DFT results

Sn$_3$Si$_2$GeO$_{12}$ in P2, #3, under an applied pressure of 2.5 GPa by r2SCAN → V/N 13.1 Å³/atom